Q: What does GGA-PBEsol give for ZrTi3Si3Ge in No. 6 ((010) biaxial strain, ε∥ = +1.5%, ε⊥ = 0)?
A: The nearest-neighbor distance averaged over all atoms is 2.545 Å, the shortest bond length from Si to its first coordination sphere is 2.420 Å and the d_max from Si to its first coordination shell is 2.897 Å.

Task: estimate the GGA-PBE result for ordered Ta0.4Nb0.6C in No. 166 ((0001) biaxial strain, ε∥ = +1%, ε⊥ = 0).
Answer: nearest-neighbor distance averaged over all atoms 2.247 Å, shortest bond length from Nb to its first coordination sphere 2.249 Å and d_max from Nb to its first coordination shell 2.271 Å

Task: estimate the r²SCAN result for InBN2 in No. 156 (lattice parameters set to GaBN2 values).
Answer: nearest-neighbor distance averaged over all atoms 1.611 Å and average nearest-neighbor distance at the 4-coordinate In site 1.954 Å

Task: estimate the GGA-PBEsol result for In2Ga2AlN5 in No. 44 ((001) biaxial strain, ε∥ = +2%, ε⊥ = 0).
Answer: nearest-neighbor distance averaged over all atoms 1.993 Å, shortest bond length from Al to its first coordination sphere 1.922 Å and d_max from Al to its first coordination shell 1.944 Å

Task: estimate the GGA-PBE result for SnTi2CGe2 in No. 156 (lattice parameters set to SnSi2CGe2 values).
Answer: nearest-neighbor distance averaged over all atoms 2.317 Å and average nearest-neighbor distance at the 4-coordinate Ti site 2.358 Å

Task: estimate the GGA-PBEsol result for ZrPdGe2Si2 in C2 (on the lattice of ZrNiGe2Si2).
Answer: nearest-neighbor distance averaged over all atoms 2.628 Å and average nearest-neighbor distance at the 10-coordinate Pd site 2.762 Å

Task: estimate the rVV10 result for InBP2 in No. 187 (lattice parameters set to GaBP2 values).
Answer: nearest-neighbor distance averaged over all atoms 2.099 Å and average nearest-neighbor distance at the 3-coordinate In site 2.099 Å

Q: What does GGA-PBE give for PbSiGe2 in No. 160 ((11-20) biaxial strain, ε∥ = -3%, ε⊥ = 0)?
A: The nearest-neighbor distance averaged over all atoms is 2.465 Å, the shortest bond length from Si to its first coordination sphere is 2.373 Å and the d_max from Si to its first coordination shell is 2.505 Å.

Task: estimate the GGA-PBE result for a 2D slab of SnSe2 (tin diselenide) (+2.4% in-plane biaxial strain).
Answer: nearest-neighbor distance averaged over all atoms 2.772 Å, vertical height h between the lowest and highest atoms 3.132 Å, shortest bond length from Se to its first coordination sphere 2.772 Å and d_max from Se to its first coordination shell 2.772 Å

Q: What does r²SCAN give for AlNO4 in P3121 (+4.5% shear strain between [0001] and [1-100])?
A: The nearest-neighbor distance averaged over all atoms is 1.437 Å, the shortest bond length from O to its first coordination sphere is 1.364 Å and the d_max from O to its first coordination shell is 1.377 Å.

Q: What does GGA-PBEsol give for a 2D slab of ordered In0.75Ga0.25Se (+2% in-plane biaxial strain)?
A: The nearest-neighbor distance averaged over all atoms is 2.562 Å, the vertical height h between the lowest and highest atoms is 5.303 Å, the shortest bond length from In to its first coordination sphere is 2.628 Å and the d_max from In to its first coordination shell is 2.761 Å.

Task: estimate the GGA-PBEsol result for Sr2ZrSnO6 in No. 87 (lattice parameters set to Sr2ZrPbO6 values).
Answer: nearest-neighbor distance averaged over all atoms 2.204 Å and average nearest-neighbor distance at the 6-coordinate Sn site 2.091 Å